Computed values

orthorhombic Zn2CdSTe2 in Imm2 | DFT (PBEsol) | enthalpy of formation -0.47 eV/atom